DFT results

DD-RSH-CAM run on ordered Sc0.125Al0.875N [Cm], silicon in an interstitial position (Si_{i}), ordered alloy finished: Si–N nearest-neighbour bond length for charge 0 = 1.67 Å